Simulation summary

Formula	Space group	Case	Theory	Remark	Work function [eV]	observed
LaNi<sub>2</sub>Si<sub>2</sub> (100)	P4/nmm, tetragonal	8.1 Å film	r2SCAN+rVV10	-	3.86	-
C54 TiSi<sub>2</sub> (110)	Fddd, orthorhombic	4.1 Å film	r2SCAN+D3(BJ)	doubtful	3.78	TiSi2 (Fddd): work function = 3.95 eV
Ta<sub>4</sub>Ru (100)	I4/m, tetragonal	10.8 Å film	r2SCAN	-	3.82	-
Ca<sub>2</sub>PdIn (110)	P4/mmm, tetragonal	9.9 Å film	LDA	-	3.25	-
Pt<sub>2</sub>Sn<sub>5</sub>	-	(10-11) thin film, about 8 Å thick, with Ga for the outermost Sn	HSE06	doubtful	4.21	-
Ti<sub>6</sub>Ni<sub>2</sub>N (100)	C2/m, monoclinic	10.1 Å film	PBEsol	-	4.61	-
AgCu5	Amm2	(110) surface, 5.5 Å film	AM05	-	4.23	-
IrPtNi3Al5	P4mm	(110) surface, 6.2 Å film	r2SCAN	-	4.92	-
NiSb<sub>2</sub> (001)	Pa-3, cubic	6.2 Å film	HSE06	doubtful	4.60	-
La<sub>3</sub>IrNi<sub>2</sub>Sn<sub>3</sub> (10-10)	P-62m, hexagonal	12.8 Å film	r2SCAN+rVV10	-	2.74	-
Co<sub>2</sub>Pt<sub>3</sub>Ni<sub>4</sub> (100)	C2/m, monoclinic	10.4 Å film	PBEsol	-	4.82	-
YbB<sub>12</sub> (001)	Fm-3m, cubic	11.2 Å film	r2SCAN	-	5.15	YbB12 (phase not stated): work function = 4.2 eV (compact sample, effective value at 1900 K, thermionic emission)
NbSiSb (101)	P4/nmm, tetragonal	6.6 Å film	HISS	-	4.83	-
AgCuAl (010)	P2<sub>1</sub>/m, monoclinic	4.4 Å film	PBEsol	-	4.71	-
AgSn<sub>4</sub> (101)	P4/nbm, tetragonal	6.6 Å film	r2SCAN	-	4.21	-
ZnIn<sub>2</sub>Se<sub>4</sub>	-	2D slab	r2SCAN	doubtful	6.54	-